Simulation summary

Q: What does DFT-LDA give for In₂Zr₂Sc₄ON in I4/mmm?
A: The formation energy is -1.48 eV per atom.

Task: estimate the DFT (r2SCAN) result for SnAu₂BeS₄ in I4̄.
Answer: formation energy -0.38 eV per atom

Q: What does DFT-LDA give for cubic germanium monotelluride in Fm3̄m?
A: The formation energy is -0.06 eV per atom.
When GeTe (R3m) is measured, the formation enthalpy is -7.8 kcal/mol (298 K).

Q: What does WC give for AlIn₂AgF₆ in Fm3̄m (remark: doubtful: it includes the strain energy of another functional's geometry)?
A: The formation energy is -2.30 eV per atom.

Task: estimate the DFT (r2SCAN) result for MgZnS2 in Pna21.
Answer: formation energy -1.32 eV per atom

Q: What does PET-OMAD-S (machine-learned potential) give for Al₂ScSi₂ in P3̄m1?
A: The formation energy is -0.32 eV per atom.

Q: What does hybrid DFT (HSE06) give for CsMgAgS2 in Cmme?
A: The formation energy is -1.14 eV per atom.

Task: estimate the hybrid DFT (HSE06) result for W₃TaCN₃ in P3m1.
Answer: formation energy 0.01 eV per atom

Q: What does PET-OMat-S (machine-learned potential) give for Tl₂MgSiTe₄ in I4̄2m?
A: The formation energy is -0.41 eV per atom.

Q: What does DFT-LDA give for ordered Na₂CuP₀.₅Sb₀.₅ in Amm2 (remark: doubtful: it includes the strain energy of another functional's geometry)?
A: The formation energy is -0.31 eV per atom.

Q: What does SCAN give for BeMgC₄ in Cmmm?
A: The formation energy is 0.48 eV per atom.

Q: What does MS2 give for Al₄RhLaSi₂ in P4/mmm?
A: The formation energy is -0.61 eV per atom.